{"compound": "CrB-type SrGe(001) slab", "space_group": "Cmcm", "system": "slab thickness = 6.2 Å", "method": "vdW-DF3-opt2", "density of states within about 0.2 eV of the Fermi level [states/eV per atom]": 1.092}
{"compound": "VCu2(101) slab", "space_group": "I4/mmm", "system": "slab thickness = 9.8 Å", "method": "AM05", "density of states within about 0.2 eV of the Fermi level [states/eV per atom]": 0.936}